{"compound": "BaCaVO9P2", "space_group": "P21/c", "method": "r²SCAN+U", "isochoric specific heat at 298 K [J/(g K)]": 0.548}
{"compound": "Y6PdBr10", "space_group": "P-1", "method": "r²SCAN+rVV10", "isochoric specific heat at 298 K [J/(g K)]": 0.285}
{"compound": "Pr2(C2O4)(HPO3)2·4H2O", "space_group": "P-1", "method": "r2SCAN", "isochoric specific heat at 298 K [J/(g K)]": 0.688}
{"compound": "MnBi2CaO6", "space_group": "R3", "method": "r²SCAN+U", "isochoric specific heat at 298 K [J/(g K)]": 0.332}
{"compound": "AlCu2BS4", "space_group": "I-4", "method": "r2SCAN", "isochoric specific heat at 298 K [J/(g K)]": 0.560}
{"compound": "LiFe2F6", "space_group": "P42nm", "method": "r²SCAN+U", "isochoric specific heat at 298 K [J/(g K)]": 0.810}
{"compound": "Al2Zn3Se6", "space_group": "R3", "method": "r2SCAN", "isochoric specific heat at 298 K [J/(g K)]": 0.351}
{"compound": "pyroxene CoCaGe2O6", "method": "r²SCAN+U", "isochoric specific heat at 298 K [J/(g K)]": 0.548}
{"compound": "TiCu4S4", "space_group": "I-42m", "method": "r2SCAN", "isochoric specific heat at 298 K [J/(g K)]": 0.471}
{"compound": "VAgOF4", "space_group": "P21/c", "method": "r2SCAN", "isochoric specific heat at 298 K [J/(g K)]": 0.564}
{"compound": "ScNbSi2O8", "space_group": "I-4m2", "method": "r2SCAN", "isochoric specific heat at 298 K [J/(g K)]": 0.610}
{"compound": "ordered CaSe0.2S0.8", "space_group": "C2/m", "method": "r2SCAN", "isochoric specific heat at 298 K [J/(g K)]": 0.568}
{"compound": "ilmenite BiNaO3", "method": "r2SCAN", "isochoric specific heat at 298 K [J/(g K)]": 0.361}
{"compound": "Ru2CaO6", "space_group": "P-31m", "method": "r2SCAN", "isochoric specific heat at 298 K [J/(g K)]": 0.500}
{"compound": "Dy2O2(CN2)", "space_group": "P-3m1", "method": "r2SCAN", "isochoric specific heat at 298 K [J/(g K)]": 0.319}
{"compound": "β-ZnB4O7", "method": "r2SCAN", "isochoric specific heat at 298 K [J/(g K)]": 0.677}
{"compound": "MgCaBaSbAs", "space_group": "Cmc21", "method": "r²SCAN+rVV10", "isochoric specific heat at 298 K [J/(g K)]": 0.299}
{"compound": "PtCs2TeO6", "space_group": "P-3m1", "method": "r2SCAN", "isochoric specific heat at 298 K [J/(g K)]": 0.284}
{"compound": "CrAlNiO4", "space_group": "P41", "method": "r²SCAN+U", "isochoric specific heat at 298 K [J/(g K)]": 0.606}
{"compound": "CrCaF6", "space_group": "R-3", "method": "r²SCAN+U", "isochoric specific heat at 298 K [J/(g K)]": 0.797}
{"compound": "Ga4AlSb5", "space_group": "R3m", "method": "r²SCAN+rVV10", "isochoric specific heat at 298 K [J/(g K)]": 0.257}
{"compound": "Cu3O2H2F4", "space_group": "P21/c", "method": "r2SCAN", "isochoric specific heat at 298 K [J/(g K)]": 0.648}
{"compound": "YAsS4", "space_group": "P-1", "method": "r²SCAN+rVV10", "isochoric specific heat at 298 K [J/(g K)]": 0.457}
{"compound": "α-FeLiPO4", "method": "r²SCAN+U", "isochoric specific heat at 298 K [J/(g K)]": 0.757}
{"compound": "VCa2N3", "space_group": "C2/c", "method": "r2SCAN", "isochoric specific heat at 298 K [J/(g K)]": 0.655}
{"compound": "LaSeO4F", "space_group": "C2/m", "method": "r2SCAN", "isochoric specific heat at 298 K [J/(g K)]": 0.446}
{"compound": "H2O", "space_group": "Cmc21", "method": "r²SCAN+rVV10", "isochoric specific heat at 298 K [J/(g K)]": 1.67}
{"compound": "NH20AlB4", "space_group": "Fddd", "method": "r²SCAN+rVV10", "isochoric specific heat at 298 K [J/(g K)]": 2.27}
{"compound": "Mn3Na2Cl8", "space_group": "R-3m", "method": "r²SCAN+U", "isochoric specific heat at 298 K [J/(g K)]": 0.623}
{"compound": "MnB2O4", "space_group": "C2/c", "method": "r²SCAN+U", "isochoric specific heat at 298 K [J/(g K)]": 0.688}
{"compound": "Sr3P3N7", "space_group": "P2/c", "method": "r2SCAN", "isochoric specific heat at 298 K [J/(g K)]": 0.468}
{"compound": "paulmooreite (Pb2As2O5)", "method": "r2SCAN", "isochoric specific heat at 298 K [J/(g K)]": 0.286}